We ran PBEsol on magnesium germanium diarsenide (MgGeAs$_{2}$) [#122] and found that its volume is 24.7 Å³/atom.
We ran r2SCAN on CuAu-ordered GaP$_{0.5}$As$_{0.5}$ and found that its lowest optical-branch frequency at the BZ center (negative for an imaginary mode) is 100.9 cm^-1.
We ran HSE06 on silver aluminum diselenide (AgAlSe$_{2}$) [#8] (remark: doubtful: it includes the strain energy of another functional's geometry) and found that its total energy with respect to the I$\bar{4}$2d-ordered phase is 185.3 meV per atom.
We ran PET-OMat-S (machine-learned potential) on Cu$_{9}$NiPt$_{2}$ [#65] (+1.5% biaxial strain in the (001) plane) and found that its volume is 12.5 Å³/atom.
We ran PBEsol on Ta6O [C2/m] (at 9 GPa) and found that its density of states N(E) averaged over approximately E$_{F}$ ± 0.4 eV is 0.651 states/eV per atom.
When Cu$_{3}$In [#225] is calculated with AM05, the volume is 13.7 Å³/atom.
We ran r2SCAN on Co$_{3}$Cs$_{2}$CuF$_{12}$ [#166] and found that its calculated k-mesh bandgap (can be wider than the actual bandgap, values under 0.1 eV given as 0) is 0.11 eV.
We ran SG4 on dinickel germanide (Ni$_{2}$Ge) [#189] (-2% biaxial strain in the (0001) plane) and found that its density of states N(E) averaged over approximately E$_{F}$ ± 0.2 eV is 0.360 states/eV per atom.